Simulation summary

Compound & Symmetry & Case & Functional & Remark & Result \\
\hline
CrTaSe4 & Pmn21 & sheet, 1 layer & rev-vdW-DF2 & - & formation enthalpy -0.55 eV atom⁻¹ \\
SrPbTe2 & R-3m & (11-20) surface, 9.4 Å film & PBE & - & electron affinity 3.03 eV \\
Zn6S5Te & Cm & - & HSEsol & - & computed largest eigenvalue gap in the neighborhood of the Fermi level 1.686 eV; computed HOMO-LUMO energy gap ΔEHL 1.686 eV \\
Al4P3As & Cm & (010) surface, 9.8 Å film & PET-MAD-S 1.6 (machine-learned potential) & - & specific surface energy 0.95 J/m^2 \\
Pt6CoIrSi8 & Cm & - & r2SCAN & - & electronic density of states near the Fermi level (within about 0.4 eV) 0.232 states/eV per atom; excess enthalpy over a mechanical mixture of Cm Pt₃IrSi₄ and Cm Pt₃CoSi₄ 2.722 meV/atom \\
Zr₂Hf₂CN₃ (112̄0) surface & P3̄m1 & d_slab = 4.7 Å & LDA & - & computed band gap Eg 0.00 eV \\
Al₃Pd₂NiY₃ & P6̄ & - & r2SCAN & doubtful: it includes the strain energy of another functional's geometry & excess enthalpy over a mechanical mixture of P6̄2m YPdAl and P6̄2m YNiAl 14.92 meV/atom \\
ordered Cd₀.₂Mg₀.₈O & I4̄m2 & N_O center (site 3 of 3), 20% N substitution & PBEsol+D3(BJ) & - & total spin moment ms of the cell 1 Bohr magnetons; highest spin magnetic moment among all atomic sites 0.775 Bohr magnetons \\